At the LDA level, orthorhombic K2MgNa2P4Zn3 (Fmm2) (+3% [100] uniaxial strain, lateral dimensions fixed) shows a strain energy of 5.628 meV per atom and a uniaxial normal stress (compression negative) of 2.858 GPa.

At the LDA level, orthorhombic AlAs4Ga2In (Pmm2) (+2.4% (100) biaxial strain) shows a strain energy of 12.06 meV per atom and a mean in-plane stress (negative in compression) of 3.326 GPa.

According to optB86b-vdW, hexagonal perovskite BaNiO3 (-1.5% (10-10) biaxial strain) has a strain energy of 4.691 meV per atom and a mean in-plane stress (negative in compression) of -3.518 GPa.

At the GFN1-xTB (tight binding) level, tetragonal PbSi5Sn2 (P-42m) (-0.75% uniaxial strain parallel to [001]) shows a strain energy of 0.229 meV per atom and a uniaxial normal stress (compression negative) of -0.349 GPa.

According to PET-OMat-S (machine-learned potential), trigonal Al2As2InN (P3m1) (-1% (0001) biaxial strain) has a strain energy of 2.226 meV per atom and a mean in-plane stress (negative in compression) of -1.725 GPa.

According to GGA-PBEsol, GaAl2P2As (P3m1) (+2% uniaxial strain along [11-20]) has a strain energy of 3.004 meV per atom and a uniaxial normal stress (compression negative) of 2.300 GPa.

At the rev-vdW-DF2 level, orthorhombic ordered Ta0.5Nb0.5Bi (Pmm2) (-1% (010) biaxial strain) shows a strain energy of 1.501 meV per atom and a mean in-plane stress (negative in compression) of -1.028 GPa.

According to rVV10, monoclinic Ge3SeSnTe3 (Pm) (-1.5% (001) biaxial strain) has a strain energy of 2.861 meV per atom and a mean in-plane stress (negative in compression) of -1.036 GPa.